Formula  Functional  Result
double perovskite LiLa₂TaO₆  r²SCAN  Ta–O nearest-neighbor distance 1.98 angstrom; Li–O nearest-neighbor distance 2.15 angstrom; La–O nearest-neighbor distance 2.39 angstrom
rutile-type ruthenia  r²SCAN  Ru–O nearest-neighbor distance 1.94 angstrom